Crystal & Space group & Method & N_d(E_F) of Dy [per eV per Dy atom] \\
\hline
cubic Dy3PbC & Pm-3m, #221 & r2SCAN+rVV10 & 0.61 \\